Calculated properties

monoclinic Ga₂O₃, Ga interstitial (Gaᵢ), charge +2, spin 1/2, about Cs symmetry, nucleus: O with 3 Ga at 1.84 to 1.94 Å, 4.53 Å from the atom with the most spin, mean of 2 alike; HSE (remark: this charge is never the stable one); oxygen-17 hyperfine interaction tensor eigenvalue closest to zero: -3.72 MHz; ¹⁷O A-tensor eigenvalue of intermediate magnitude: -3.74 MHz; ¹⁷O A-tensor eigenvalue of largest magnitude: -4.60 MHz; core spin-polarisation contribution to A_iso(¹⁷O): 0.08 MHz
a-InGaZnO (In:Ga:Zn = 1:3:2), O atom (bonded to 2 Ga and 1 Zn at 1.83 to 2.06 Å), defect-free, quenched sample 4; r²SCAN (remark: such values missed their lab check; a learned potential made the glass); ¹⁷O C_Q: 5.35 MHz; asymmetry parameter η of the electric field gradient tensor: 0.53
zinc blende InAs, In-site Nb (Nb_{In}); HSE (remark: this method missed its lab check); lowest value of q among the stable charge states: 0.00 e
Zn solute atom at the [11̄0]-axis Σ11 symmetric tilt CSL boundary on the (113) plane of fcc Cu, one solute atom per 0.85 nm²; r²SCAN (remark: this method missed its lab check); lowest segregation energy, referenced to a substitutional site in bulk Cu (negative values favour segregation): -0.08 eV
hydroxylated hexagonal La₂O₃(0001) (10.0 OH/nm²), inhibitor layer of (dimethylamino)trimethylsilane (bound by SiMe3(NMe2) + H* → SiC3H9* + C2H7N), 1.20 nm² cell, 0.8 molecules per nm²; r2SCAN+rVV10 (remark: the slab has a lower form; this layer may not form); fraction of surface area covered by the molecules' vdW spheres: 0.27; diameter of the largest opening between the molecules: 6.5 Å; mean height of the topmost atoms of the molecules above the surface: 3.5 Å
gas-phase reaction Si(iPr)Cl3 → SiCl3 + iPr; a collision-limit estimate on r2SCAN-D4//PBE0-D3(BJ) (remark: not checked against measurements); upper bound on log10(k∞/s⁻¹) at 200 °C: -16.0; upper bound on log10(k∞/s⁻¹) at 300 °C: -9.7; upper bound on log10(k∞/s⁻¹) at 400 °C: -5.3
InF(OH)⁺ → F⁺ + In(OH) in the gas phase; ωB97M-V//ωB97X-D3(BJ) (remark: not checked against measurements); 0 K dissociation energy: 11.96 eV
(0001) face of wurtzite-structure ZnO after hydroxylation, carrying 5.6 OH bridges per nm², surface Zn atom (bonded to 4 O; 1.3 Å below the adsorbate-free surface's top heavy atom; one of 3 alike) beside the adsorbed product of the step OH* + EtSH → SEt* + H2O, coverage 0.92 per nm²; HSE06 ΔSCF on r2SCAN+rVV10 geometries (remark: its lab check passed, but had no case like this; the slab has an unscreened polarization field; the slab's own field lowers the top's lines by roughly 0.2 eV against the substrate's; the product may have lower forms); Zn 2p3/2 relative binding energy (substrate line set to zero): 0.68 eV
Al₂Cl₆ on hydroxylated α-Al₂O₃(0001) with 15.3 bridging OH per nm², coverage 0.73 per nm², intact; RPBE-D3//r2SCAN+rVV10 (remark: not checked against measurements; partly dissociated, with a bond stretched by over 18%); E_slab+ads − E_slab − E_ads,free: -2.91 eV
ScAuGe [P63mc], r2SCAN structure; r2SCAN + Boltzmann transport with a constant mean free path (remark: this method missed its lab check; its Fermi surface is small, so slight doping could change this greatly; a component's sign depends on the scattering that is assumed; the bands' parts of the mean Hall coefficient nearly cancel, so unequal scattering could change even its sign); ordinary Hall effect (OHE) coefficient in a weak a-axis magnetic field at 295 K (negative for electrons): -30.9 ×10⁻¹⁰ m³/C; normal Hall coefficient at 295 K in a weak magnetic field parallel to c (negative for n-type conduction): 150 ×10⁻¹⁰ m³/C; low-field ordinary Hall constant at 295 K, averaged over field directions (positive if hole-like): 29.4 ×10⁻¹⁰ m³/C
reaction ScCl₃(g) + Si₂H₆(g) → Sc(SiH₃)Cl₂(g) + SiH₃Cl(g); PW6B95-D3(BJ)//ωB97X-D3(BJ) (remark: not checked against measurements); ΔHr(T = 298 K): 132.8 kJ mol⁻¹
titanium-doped HfO₂, orthorhombic, space group Pbcn (No. 60), 6.25% cation-site doping, clamped to the polar phase's (111) plane at +1% biaxial strain, in its own lowest orientation, one quasi-random Hf30Ti2O64 cell; GGA-PBEsol (remark: not checked against measurements); shortest axis of the pseudocubic unit cell: 4.966 Å; pseudocubic lattice parameter bpc, with apc ≤ bpc ≤ cpc: 5.134 Å; longest pseudocubic lattice parameter: 5.494 Å
isolated neutral Na–Te diatomic system, lowest electronic state found, relative to the separate atoms; scalar-relativistic ωB97M-V (remark: not checked against measurements); two-body interaction energy at 0.7 Å separation: 397.1 eV; two-body interaction energy at 0.8 Å separation: 251.4 eV; two-body interaction energy at 0.9 Å separation: 156.8 eV; two-body interaction energy at 1 Å separation: 98.49 eV; two-body interaction energy at 1.1 Å separation: 63.24 eV; two-body interaction energy at 1.2 Å separation: 41.66 eV
adsorbed NHN on Ir(111); RPBE//rev-vdW-DF2 (remark: the same calculation in rev-vdW-DF2 missed its lab check); formation energy w.r.t. NH₃(g) + H₂(g): 2.23 eV
4H-SiC, Si-site Os (Os_{Si}), on the quasi-cubic site of Si, net spin 2 μB at charge +2 and 1 μB at charge +1; HSE (remark: such values missed their lab check); structural relaxation energy of the q = +2 state from the atomic positions of the q = +1 state: 0.25 eV; Huang–Rhys factor in charge state +2, starting from the geometry of charge state +1: 3.1; ħΩ (charge +2, +2/+1 configuration coordinate): 70 meV; structural relaxation energy of the q = +1 state from the atomic positions of the q = +2 state: 0.26 eV; Huang–Rhys factor in charge state +1, starting from the geometry of charge state +2: 3.1; ħΩ (charge +1, +2/+1 configuration coordinate): 71 meV
AlN(101̄0), outermost Al atoms each bonded to one NH₂, outermost N atoms each bonded to one H, reaction N-H* + WF6 → N-WF5* + HF (first ligand exchange), 0.93 nm² cell; r2SCAN+rVV10 (remark: not checked against measurements; other bonds change too); E_ads of the unreacted molecule (negative = bound): -1.44 eV; net reaction energy including product desorption, from separated reactants to separated products: -0.99 eV; energy of the adsorbed products relative to the separated reactants, before desorption: -1.57 eV; desorption energy E_des (gaseous product): 0.57 eV